Computed values

According to r2SCAN, Mg5Rh2Pt (P4/mmm) has a density ρ of 6.56 g/cm^3, an E_coh per atom of 3.66 eV atom⁻¹ and a DOS at the Fermi level of 0.356 per eV per atom. In experiments on Cu2FeGeS4 (tetragonal, I-42m), the density is 4.26 g/cm³ (X-ray density). According to r2SCAN, Cu2FeGeS4 (P-4m2) has a density ρ of 4.23 g/cm^3, a formation energy with respect to competing phases of 97 meV atom⁻¹, an E_coh per atom of 3.89 eV atom⁻¹ and a DOS at the Fermi level of 0.36 per eV per atom. At the r2SCAN+rVV10 level, Hg3AsS4Cl (P63mc) shows a density ρ of 6.43 g/cm^3, a formation energy with respect to competing phases of 7 meV atom⁻¹ and an E_coh per atom of 2.44 eV atom⁻¹. At the r2SCAN+U level, HgVO3 (R-3) shows a density ρ of 5.59 g/cm^3 and a formation energy with respect to competing phases of 93 meV atom⁻¹.